DFT results

* (100)-oriented orthorhombic La3Pt3Ni surface (space group Imm2, no. 44), 6.0 Å thick film: DFT (r2SCAN) γ_surf 1.28 J/m^2
* monoclinic AuCuSeS3 (space group P21/m, no. 11): hybrid DFT (HSE06) theoretical largest eigenvalue gap in the neighborhood of the Fermi level 1.209 eV, theoretical energy gap between occupied and unoccupied states 1.209 eV
* (11-20)-oriented hexagonal ordered Zr0.5Ti0.5B2 surface (space group P6/mmm, no. 191), 6.2 Å thick film: GAM (remark: doubtful: it includes the strain energy of another functional's geometry) γ_surf 4.33 J/m^2
* K2SCl6 (space group Fm-3m): MS0 E_form -1.02 eV/atom
* titanite-type CaGe2O5 (space group C2/c, no. 15): PBEsol+D3 theoretical largest eigenvalue gap in the neighborhood of the Fermi level 2.644 eV, theoretical energy gap between occupied and unoccupied states 2.644 eV
* tetragonal SnGeSi (space group I-4m2, no. 119), neutral silicon-site vacancy (next to 4 Ge), 30-atom supercell, elemental reference states: DFT-PBEsol defect formation energy 2.08 eV
* cubic AgInBi (space group F-43m, no. 216): optB88-vdW DOS within ~0.4 eV of EF 0.566 states/eV per atom
* tetragonal Cs2NiCl5 (space group I4mm, no. 107), neutral chlorine-site vacancy (site 1 of 2), 32 atoms per supercell: DFT (r2SCAN) average nearest-neighbor outward relaxation at the defect site 0.121 Å, maximum change in position of a host atom 0.151 Å
* cubic VCrFeGa (space group F-43m, no. 216), substitutional lithium on the gallium site, substituted fraction x = 1/8: DFT (r2SCAN) (remark: doubtful) a 5.846 Å, doped-site bond distance d_avg, averaged over the 8 nearest neighbours 2.484 Å, change in average atomic volume 0.620 %
* Sc3Ag3Te4Se2 (space group C2/m): PET-MAD-S 1.6+D3(BJ) (machine-learned potential) modulus of rigidity (Hill average) 18.81 GPa, Young's modulus (Voigt–Reuss–Hill average) 51.09 GPa, maximum zone-centre vibrational frequency of the computational cell 251.7 1/cm, mixing energy relative to ScAgTe2 and ScAgSe2 in the P-3m1 structure 3.149 meV atom⁻¹, VRH Poisson's ratio 0.358, aggregate compressional wave velocity VP 3.644 km s⁻¹
* MgCdZn6O8 (space group P3m1), neutral Zn vacancy (site 2 of 2), 32-atom cell: DD-RSH-CAM (remark: doubtful) theoretical largest eigenvalue gap in the neighborhood of the Fermi level 1.988 eV
* monoclinic Ga5AlPNAs4 (space group Cm, no. 8): DFT-PBEsol mixing energy relative to Ga5AlN2As4 and Ga5AlP2As4 in the Cm structure 21.31 meV atom⁻¹
* (010)-oriented monoclinic CuAlSeTe surface (space group Cc, no. 9), 8.2 Å thick film: MACE-MPA-0+D3(BJ) (machine-learned potential) γ_surf 0.57 J/m^2
* orthorhombic FrCuO (space group Cmcm, no. 63): hybrid DFT (HSE06) a 6.078 Å, lattice parameter b 10.71 Å, length of lattice vector c 5.179 Å, density 5.964 g/cm3, average nearest-neighbor distance 2.254 Å, separation of the closest pair of atoms 1.819 Å
* (11-20)-oriented hexagonal CaLaPt4In2 surface (space group P-6m2, no. 187), 9.2 Å thick film: HISS (remark: doubtful: it includes the strain energy of another functional's geometry) γ_surf 1.13 J/m^2
* BaCoSO (space group P21/m), As substituting for S, 1 in 8: DFT (r2SCAN) net spin magnetisation per cell 1 μB, largest single-site spin moment (m_max) 2.381 μB
* tetragonal Pd2CuIn (space group I4/mmm, no. 139): r²SCAN-L (remark: doubtful: it includes the strain energy of another functional's geometry) E_form -0.40 eV/atom
* monoclinic hafnium disilicide (space group C2/c, no. 15): HISS DOS within ~0.4 eV of EF 0.200 states/eV per atom
* monoclinic LaRuPbSi (space group P21/m, no. 11): vdW-DF-cx DOS within ~0.4 eV of EF 0.458 states/eV per atom
* Al2Se2Te (space group Immm): hybrid DFT (HSE06) atomic volume 23.8 A^3/atom
* tetragonal Ca2Cu4Zn3Al (space group P-4m2, no. 115), neutral calcium-site vacancy, 30-atom supercell, elemental reference states: DFT-PBEsol defect formation energy 3.14 eV
* tetragonal Cs2PdHgBr6 (space group I4/mmm, no. 139), neutral mercury on the cesium site, 40 atoms per supercell: DFT (r2SCAN) net spin magnetisation per cell 1 μB, largest single-site spin moment (m_max) 0.481 μB
* orthorhombic TaNbMnB4 (space group Imm2, no. 44), substitutional zirconium on the tantalum site, substituted fraction x = 1/5: DFT-PBEsol DOS within ~0.4 eV of EF 0.331 states/eV per atom, spin polarisation near the Fermi level 7.45 %, net spin magnetisation per cell 10.65 μB, largest single-site spin moment (m_max) 2.062 μB
* CaYPd4Al2 (space group P-6m2): DFT (r2SCAN) DOS within ~0.2 eV of EF 0.493 states/eV per atom
* chalcopyrite zinc silicon phosphide (space group I-42d, no. 122), substitutional lead on the silicon site, substituted fraction x = 1/8: DFT-PBEsol substitutional energy 1.75 eV
* orthorhombic PbCd7S8 (space group Amm2, no. 38), neutral cadmium-site vacancy (site 3 of 4), 32 atoms per supercell: hybrid DFT (HSE06) theoretical largest eigenvalue gap in the neighborhood of the Fermi level 0.831 eV, theoretical energy gap between occupied and unoccupied states 0.227 eV, net spin magnetisation per cell 0.000 μB, largest single-site spin moment (m_max) 0.000 μB
* monoclinic Cs2ZnPo2 (space group C2/c, no. 15), substitutional barium on the cesium site, substituted fraction x = 1/12: r²SCAN+D4 (remark: doubtful: the moment doesn't fit the electron count, so bands are partly filled on this k-mesh) theoretical largest eigenvalue gap in the neighborhood of the Fermi level 1.575 eV, theoretical energy gap between occupied and unoccupied states 0.000 eV
* (110)-oriented cubic HfNbMnCo surface (space group F-43m, no. 216), 8.7 Å thick film: TASK DOS within ~0.2 eV of EF 0.810 states/eV per atom, spin polarisation near the Fermi level -16.77 %, largest single-site spin moment (m_max) 3.924 μB
* tetragonal MgAg2GeO4 (space group I-4, no. 82): DFT-PBEsol (remark: without LO-TO splitting) highest Γ-point phonon frequency 737 1/cm
* FePdAl2 (space group P4/mmm), (110) surface, 6.2 Å film: DFT-PBEsol average nearest-neighbor distance 2.493 Å, extent of the slab's atomic coordinates along the surface normal 4.354 Å, separation of the closest pair of atoms 2.418 Å
* orthorhombic copper germanium sulfide (space group Imm2, no. 44), substitutional boron on the germanium site, substituted fraction x = 1/5: DFT (r2SCAN) substitutional energy 0.00 eV
* cubic Fr2NbBr6 (space group Fm-3m, no. 225): DFT (r2SCAN) DOS within ~0.2 eV of EF 1.314 states/eV per atom